Calculated properties

## B1 gallium arsenide
DFT (PBEsol) results
K0: 83 GPa
measured: GaAs (cubic, F-43m): bulk modulus = 75 GPa